First-principles data

## Fr₂LiAl₃F₁₂ (space group R3̄m)
r2SCAN shifted to the HSE06 gap results
direct absorption onset at α = 1 μm⁻¹: 9.30 eV
calculated absorption threshold measured from the band-gap energy: 0.02 eV
direct absorption onset at α = 10 μm⁻¹: 10.31 eV
589 nm absorption coefficient due to k-conserving transitions: 0.00 per μm
ideal PCE at 0.5 μm absorber thickness (direct transitions only): 0.0 %

## CaHgGa₂Br₈ (space group R3̄)
r2SCAN+rVV10 results
formation energy from the elements: -1.1 eV/atom

## ScHfAu (space group C2/m)
r2SCAN results
abs. cross section per particle volume (small sphere in water, 400–700 nm): 18 μm²/μm³
abs. cross section per particle volume (small sphere in water, 700–1350 nm): 6.1 μm²/μm³

## Sc₄Mg₅Co₂ (space group P2/m)
r2SCAN results
N(E_F): 0.71 per eV per atom